## Hf4CN3 (space group C2/m, no. 12)
r²SCAN results
density of states within about 0.2 eV of the Fermi level: 0.259 states/eV per atom

## NbSSe (space group R3m), sheet, 2 layers
vdW-DF results
density of states within about 0.2 eV of the Fermi level: 0.920 states/eV per atom

## Au3Cu (space group P4/mmm, no. 123), (1 1 0) slab, 8.1 Å film
rev-vdW-DF2 results
density of states within about 0.2 eV of the Fermi level: 0.317 states/eV per atom

## NiPd, thin (110)-oriented layer, about 8 Å thick ({100} on the underlying cubic axes)
GGA-PBE results
density of states within about 0.2 eV of the Fermi level: 1.637 states/eV per atom
spin polarisation near the Fermi level: -77.70 %
largest spin moment on one atom: 0.889 μB

## B20 MnSi, (0 0 1) slab, 6.7 Å film
LDA results
density of states within about 0.2 eV of the Fermi level: 0.740 states/eV per atom
spin polarisation near the Fermi level: -27.63 %
largest spin moment on one atom: 2.534 μB

## NiS2 (space group Pnma, no. 62), (0 0 1) slab, 8.3 Å film
WC results
density of states within about 0.2 eV of the Fermi level: 0.677 states/eV per atom

## Mo2C (space group Pbcn), (010) surface, 9.0 Å film
LDA (VWN) results
density of states within about 0.2 eV of the Fermi level: 0.709 states/eV per atom

## MoNi, thin (110)-oriented layer, about 11 Å thick ({100} on the underlying cubic axes), with Pt for the outermost Ni
revPBE results
density of states within about 0.2 eV of the Fermi level: 1.047 states/eV per atom

## NbPS (space group Immm, no. 71), (0 0 1) slab, 12.0 Å film
LDA results
density of states within about 0.2 eV of the Fermi level: 0.328 states/eV per atom

## hexagonal MoP, (11-20) slab, 6.4 Å film
LDA results
density of states within about 0.2 eV of the Fermi level: 0.732 states/eV per atom

## MnZn (space group Pm-3m), (110) surface, 10.4 Å film
LDA results
density of states within about 0.2 eV of the Fermi level: 0.877 states/eV per atom
spin polarisation near the Fermi level: -57.78 %
largest spin moment on one atom: 3.153 μB

## ThCr2Si2-type ScCo2Si2
LDA results
density of states within about 0.2 eV of the Fermi level: 0.528 states/eV per atom